First-principles data

2H beta-gallium(II) selenide, uniaxial [0001] strain of -1%
functional: LDA
median photon energy hν for optical transitions: 4.443 eV